DFT results

Crystal  Symmetry  System  Method  Remark  Result
orthorhombic SnHgNa2S2Te2  Fmm2  -  PET-MAD-S 1.6 (machine-learned potential)  -  lowest optical phonon at the zone centre (negative if imaginary) 18.64 cm⁻¹
Ta4FeCu3  P4/mmm  -  DFT-PBEsol  -  lowest optical phonon at the zone centre (negative if imaginary) 57.69 cm⁻¹
tetragonal AlTlMgTe4  I-4  -  DFT-PBEsol  -  lowest optical phonon at the zone centre (negative if imaginary) 45.18 cm⁻¹
tetragonal ordered Ta0.8Nb0.2W  P4/mmm  -  PET-OMat-S (machine-learned potential)  -  lowest optical phonon at the zone centre (negative if imaginary) 37.79 cm⁻¹
monoclinic Zn13Ni  C2/m  -  MACE-MPA-0 (machine-learned potential)  -  lowest optical phonon at the zone centre (negative if imaginary) 38.34 cm⁻¹
triclinic C6Al2Cl10N2S4  P-1  -  rVV10  -  lowest optical phonon at the zone centre (negative if imaginary) 37.34 cm⁻¹
tetragonal Rh2FeHf3  P4/mmm  -  MACE-MPA-0 (machine-learned potential)  -  lowest optical phonon at the zone centre (negative if imaginary) 52.28 cm⁻¹
monoclinic TlTeS  P21/c  -  PET-OMAD-S (machine-learned potential)  -  lowest optical phonon at the zone centre (negative if imaginary) 16.71 cm⁻¹
tetragonal Co2UGe2  I4/mmm  -  DFT-PBEsol  -  lowest optical phonon at the zone centre (negative if imaginary) 99.73 cm⁻¹
Hf5In2N3  R-3m  -  PET-OMat-S (machine-learned potential)  -  lowest optical phonon at the zone centre (negative if imaginary) 42.66 cm⁻¹
hexagonal CdK2  P6/mmm  -  DFT-PBEsol  -  lowest optical phonon at the zone centre (negative if imaginary) -40.04 cm⁻¹
Mg2SnSiN4  I-4  -  MACE-MPA-0+D3(BJ) (machine-learned potential)  -  lowest optical phonon at the zone centre (negative if imaginary) 204.5 cm⁻¹
monoclinic Al5Cu2Ag2Co  Cm  -  PET-OMat-S (machine-learned potential)  -  lowest optical phonon at the zone centre (negative if imaginary) 71.01 cm⁻¹
Cu8Al3  C2/m  -  SevenNet-0 (machine-learned potential)  -  lowest optical phonon at the zone centre (negative if imaginary) 65.71 cm⁻¹
TiSiO4  Cmmm  on the lattice of GeSiO4  DFT-PBEsol  -  lowest optical phonon at the zone centre (negative if imaginary) 113.3 cm⁻¹
tetragonal ordered Ge0.5Si0.5O2  P-421m  biaxial ε_∥ = -1.6%, (100) plane  DFT-PBEsol  -  lowest optical phonon at the zone centre (negative if imaginary) 185.1 cm⁻¹; mean electronic relative permittivity 3.831; long-wavelength refractive index (mean over directions) 1.957
trigonal Ta3TiC2Pb2  P3m1  -  hybrid DFT (HSE06)  -  lowest optical phonon at the zone centre (negative if imaginary) 50.47 cm⁻¹
trigonal Sc2N3  P-3m1  keeping the U2N3 lattice  PET-OMat-S (machine-learned potential)  -  lowest optical phonon at the zone centre (negative if imaginary) 106.3 cm⁻¹
In2YAl2N5  I-4m2  -  PET-OMAD-S (machine-learned potential)  -  lowest optical phonon at the zone centre (negative if imaginary) 71.47 cm⁻¹
BaAl2S4  I422  -  vdW-DF2  -  lowest optical phonon at the zone centre (negative if imaginary) 44.00 cm⁻¹
rhombohedral Ir2Sc4Mg  R-3m  -  MACE-MPA-0 (machine-learned potential)  -  lowest optical phonon at the zone centre (negative if imaginary) 68.85 cm⁻¹
orthorhombic Cu2Ge2SSe3  Cmmm  -  PET-OMat-S (machine-learned potential)  -  lowest optical phonon at the zone centre (negative if imaginary) -116.5 cm⁻¹
rhombohedral WCr4C4N  R-3m  -  SevenNet-0 (machine-learned potential)  -  lowest optical phonon at the zone centre (negative if imaginary) -234.8 cm⁻¹
Hf2V3Rh  R-3m  -  PET-OMAD-S (machine-learned potential)  -  lowest optical phonon at the zone centre (negative if imaginary) 117.1 cm⁻¹
Ca2AgBiSe4  P2/m  -  PET-MAD-S 1.6 (machine-learned potential)  -  lowest optical phonon at the zone centre (negative if imaginary) 39.01 cm⁻¹
YNiAg  Pmma  -  DFT-PBEsol  -  lowest optical phonon at the zone centre (negative if imaginary) 33.67 cm⁻¹
tetragonal Co8Fe  I4/mmm  -  SevenNet-l3i5 (machine-learned potential)  -  lowest optical phonon at the zone centre (negative if imaginary) 145.9 cm⁻¹
trigonal Al2In2SbAs3  P3m1  -  GAM  -  lowest optical phonon at the zone centre (negative if imaginary) 36.88 cm⁻¹
monoclinic Ru4ZrSc3  C2/m  -  MACE-MPA-0 (machine-learned potential)  -  lowest optical phonon at the zone centre (negative if imaginary) 87.26 cm⁻¹
tetragonal AlAuZnTe4  I-4  -  PET-OMAD-S (machine-learned potential)  -  lowest optical phonon at the zone centre (negative if imaginary) 44.11 cm⁻¹
tetragonal W3GeSi5  I4mm  -  SevenNet-l3i5 (machine-learned potential)  -  lowest optical phonon at the zone centre (negative if imaginary) 81.53 cm⁻¹
tetragonal Rh2TaMg  P4/mmm  -  hybrid DFT (HSE06)  doubtful: it relaxed to a cell whose proportions differ from the given one's by over 8%  lowest optical phonon at the zone centre (negative if imaginary) 115.3 cm⁻¹